First-principles data

Task: estimate the hybrid DFT (HSE06) result for Se_O in cubic scandia (remark: this charge state isn't settled).
Answer: distance from the Se atom to its nearest neighbour, Sc (charge 0) 2.38 Å, displacement of the Se atom from the lattice site (charge 0) 0.40 Å, distance from the Se atom to its nearest neighbour, Sc (charge -2) 2.39 Å and displacement of the Se atom from the lattice site (charge -2) 0.38 Å